Formula	System	Functional	Remark	Slab LUMO energy relative to vacuum after the reaction step (any gaseous product removed) [eV]
H:Si(100)-2×1 with both atoms of every dimer singly terminated	reaction Si-H* + SiMe3(NHSiMe3) → Si-SiMe3* + SiMe3(NH2) (ligand exchange on a hydrogen-ended surface), 1.18 nm² supercell	HSE06-D3(BJ)//r2SCAN+rVV10	its k-points omit Γ, so the gap may be too wide	-3.09